VMoZn4 in F-43m | r2SCAN | magnetization 0.003 T | degree of spin polarisation at the Fermi energy 11 %
VSe2 in R-3m | r2SCAN+rVV10 | magnetization 0.20 T | degree of spin polarisation at the Fermi energy 82 %
Mn3I7Br in P3m1 | r2SCAN+U+rVV10 | magnetization 0.41 T | degree of spin polarisation at the Fermi energy 100 %
TiV3Mn4 in Pmmm | r2SCAN | magnetization 0.16 T | degree of spin polarisation at the Fermi energy -24 %
NiRh2Pt9 in P4/mmm | r2SCAN | magnetization 0.45 T | degree of spin polarisation at the Fermi energy -25 %
Fe4Co3 in I4/mmm | r2SCAN | magnetization 2.48 T | degree of spin polarisation at the Fermi energy -26 %
YAmO4 in R-3m | r2SCAN | magnetization 0.61 T | degree of spin polarisation at the Fermi energy 100 %
Bi2VSe4 in C2/m | r2SCAN+rVV10 | magnetization 0.19 T